DFT results

- zinc-blende GaAs (F-43m), vacancy of Ga, charge 0, spin 3/2, about C3v symmetry, nucleus: As with 4 Ga at 2.45 to 2.47 Å, 6.9 Å from the atom with the most spin, mean of 6 alike: r2SCAN on HSE06 geometries (remark: the isotropic part lacks core polarization; in a test radical the isotropic part was over 25% off the all-electron value) Fermi contact hyperfine constant of ⁷⁵As 6.93 MHz, ⁷⁵As dipolar hyperfine coupling A_dip (A∥ = A_iso + 2A_dip) 6.00 MHz